Computed values

| formula | system | functional | remark | result |
|---|---|---|---|---|
| CH3NHCH2(ads) → CH3NHCH(ads) + H(ads) on the Mo(110) surface | - | harmonic transition-state theory on RPBE//rev-vdW-DF2 | - | log10 k_fwd (s⁻¹) at 200 °C 8.2; log10 k_fwd (s⁻¹) at 300 °C 9.1; log10 k_fwd (s⁻¹) at 400 °C 9.7; log10 of the reverse reaction rate per site in s⁻¹ at unit coverages and 300 °C 5.2 |
| clean Si(001)-2×1 | band of the symmetric Si-Cl stretch of Cl bonded to Si (one mode per cell) at the reacting site after the step SiH2Cl2(g) → SiHCl2* + H* (at the two atoms of one dimer (bare Ge and bare Ge)), 2.4 nm² cell | rev-vdW-DF2 | the product may have lower forms | mean internuclear distance r of the bonds taking part in the stretch 2.068 Å |
| α-cristobalite SiO2(101) slab bearing 4.9 single silanols (≡Si-OH) per square nanometer of surface | band of the umbrella of CH3 bonded to O (3 modes per cell) at the reacting site after the step O-H* + Hf(OMe)4 → O-Hf(OMe)3* + MeOH, in-plane cell area of 1.6 nm² | DFT-PBEsol | such values missed their lab check in r2SCAN+rVV10; the product may have lower forms | intensity-weighted average harmonic wavenumber 1408 cm-1 |
| a single Mo adatom on W(110) with Ga in a quarter of its top layer | - | r2SCAN+rVV10 | the added element's arrangement is assumed | adatom–W bond length (shortest) at the lowest-barrier diffusion transition state 2.29 Å; height h at the TS of the most favorable hop, above the top atom of the clean surface 1.45 Å; net atomic charge from Bader analysis at the saddle of the easiest hop 0.04 e; absolute Hirshfeld spin moment of the adatom at the saddle point of the easiest hop 0.10 μB |